Within optPBE-vdW, C6H5BrN2 in P-1, No. 2 (pressure: 4 GPa) (remark: doubtful) is found to have a hole effective mass (harmonic mean over directions) of 5.092 m_0. O3SnSr in Imma, No. 74 (+3.6% [010] uniaxial strain) was studied in mTASK (remark: doubtful), where its hole effective mass (harmonic mean over directions) equals 1.671 m_0. Within rVV10, C26H8Br2F14N2O4 in P-1, No. 2 (pressure: 2 GPa) (remark: doubtful) is found to have a hole effective mass (harmonic mean over directions) of 4.807 m_0. Within PBEsol, MgGeTeO6 in P312 (remark: doubtful) is found to have a hole effective mass (harmonic mean over directions) of 2.934 m_0. As3Be2GePSn in P1, No. 1 (pressure: 1.5 GPa) was studied in PBEsol, where its hole effective mass (harmonic mean over directions) equals 0.196 m_0. Within mTASK, GaAl4N5 in I4/m (-3% uniaxial strain along [100]) is found to have a hole effective mass (harmonic mean over directions) of 0.561 m_0. Experiment gives Bi2Se3 (R-3m) a hole mass of 0.12 m_e. Bi2Se3 in P31c, No. 159 was studied in r²SCAN+rVV10 (remark: doubtful), where its hole effective mass (harmonic mean over directions) equals 0.542 m_0. Within LDA, Ge2N2O in Cmc21, No. 36 (uniaxial strain ∥ [010]: +2%, transverse dimensions constant) (remark: doubtful) is found to have a hole effective mass (harmonic mean over directions) of 1.741 m_0.